Simulation summary

amorphous InGaZnO4 (cooled at 270 K/ps), O atom (bonded to 2 In, 1 Ga and 1 Zn at 1.86 to 2.30 Å), defect-free, quenched sample 1
functional: r2SCAN
remark: such values missed their lab check; a learned potential made the glass
quadrupole coupling C_Q of ¹⁷O: -2.09 MHz
field-gradient asymmetry η: 0.68